According to PET-OMat-S (machine-learned potential), Co2Pd (I4/mcm) has a formation enthalpy of 0.42 eV atom⁻¹.